First-principles data

Compound & Symmetry & Functional & Volume [Å³ per atom] \\
\hline
tetragonal strontium lead tin bromide SrPbSnBr$_{6}$ & P4$_{2}$nm, #102 & r2SCAN+rVV10 & 37.4 \\
hexagonal YRh$_{4}$Ga$_{6}$ intermetallic & P-6m2, #187 & DFT-r2SCAN & 16.1 \\